Calculated properties

According to optB88-vdW, In4NAs3 (#160) has a volume per atom of 26 Å³ per atom.